Calculated properties

Task: estimate the hybrid DFT (HSE06) result for the (100) surface of RhAg2F8 (space group C2/m) (4.8 Å film) (remark: doubtful: it includes the strain energy of another functional's geometry).
Answer: γ<sub>surf</sub> 0.20 J m-2

Q: What does hybrid DFT (HSE06) give for a manganese substitutional on scandium (Mn<sub>Sc</sub>) (15-fold site) in Sc<sub>2</sub>CuGe<sub>2</sub> (space group C2/m) (1 in 12)?
A: The density of electronic states g(E) within roughly 0.4 eV on either side of the Fermi level is 0.360 states/eV per atom, the spin polarisation near the Fermi level is -0.90 %, the total magnetization of the cell is 1.906 Bohr magnetons and the largest local magnetic moment (spin contribution) is 4.335 Bohr magnetons.

Task: estimate the DFT (r2SCAN) result for the SrMgGa<sub>4</sub>(11-20) surface (space group P-6m2) (11.0 Å film).
Answer: WF 3.61 eV

Task: estimate the hybrid DFT (HSE06) result for the (100) surface of FePdP (space group P4/nmm) (9.0 Å film).
Answer: calculated energy gap 0.00 eV